Simulation summary

| crystal | symmetry | case | method | remark | binding energy to the dislocation (positive if they attract, Fermi level 0.16 eV above the valence band) [eV] | binding energy to the dislocation (positive if they attract, Fermi level 1.11 eV above the valence band) [eV] |
|---|---|---|---|---|---|---|
| Si | Fd-3m, No. 227 | 30° Shockley partial dislocation with an O interstitial, Burgers vector 1/6⟨112⟩, line along ⟨110⟩, glide plane (111), core structure: glide set, with its core atoms paired along the line, one defect per 15.4 Å of line | HSE06 on r2SCAN geometries | the same calculation in r2SCAN missed its lab check | 0.93 | 0.93 |